First-principles data

formula; system; theory; remark; surface energy σ (mean of both faces) [J/m²]; relative energy with the bulk monoclinic (P21/c) phase set to zero [meV per cation]
a free-standing (100) film of 8 cation layers cut from tetragonal (P42/nmc) Hf0.5Zr0.5O2; indexed on a 3.6 × 3.6 × 5.2 Å cell, Hf and Zr in alternate planes, bare; one-shot HSE06 on r2SCAN+rVV10 orbitals and geometries; "not checked against measurements; it may have no barrier to the lower form; only metastable"; 1.54; 572.2